| formula | symmetry | method | density of states within about 0.2 eV of the Fermi level [states/eV per atom] | spin polarisation near the Fermi level [%] | largest spin moment on one atom [μB] |
|---|---|---|---|---|---|
| hexagonal Ba2CuS3 | No. 174 | DFT (PBE) | 0.664 | -39.63 | 0.328 |